First-principles data

When rhombohedral VSiC2 (space group #160) is calculated with PBEsol, the elastic constant C13 is 109.6 GPa, the elastic constant C33 is 399.5 GPa, the elastic constant C44 is 54.21 GPa, the Poisson's ratio (Hill average) is 0.306, the longitudinal speed of sound in a polycrystal is 9.243 km/s and the transverse speed of sound in a polycrystal is 4.884 km/s.

We ran LDA on HfTaS2Se2 (space group C2/m) and found that its density of states within about 0.2 eV of the Fermi level is 0.371 states/eV per atom.

We ran PET-MAD-S 1.6+D3(BJ) (machine-learned potential) on monoclinic C3H9ClSn (space group #11) and found that its volume is 11.8 Å³ per atom.

We ran PBEsol on tetragonal CeIrAl4Si2 (space group #123) and found that its energy of formation is -0.63 eV per atom.

We ran r2SCAN+rVV10 on orthorhombic Sc2CoRh3Sn2 (space group #69) (ε_[100] = +3%, uniaxial) and found that its density of states within about 0.2 eV of the Fermi level is 0.488 states/eV per atom, its energy relative to the unstrained cell is 4.881 meV/atom and its uniaxial stress, positive in tension is 3.704 GPa.

We ran PBEsol on cubic In4Sn4Bi3Sb (space group #215) (external pressure of 0.5 GPa) and found that its volume is 31.9 Å³ per atom.

We ran PBEsol+D3(BJ) on tetragonal GeSiO4 (space group #113) (biaxial ε_∥ = +1.6%, (100) plane) and found that its theoretical smallest direct gap is 2.682 eV.

We ran r²SCAN on rhombohedral Sc4RhAu2Ga (space group #166) and found that its energy of formation is -0.86 eV per atom.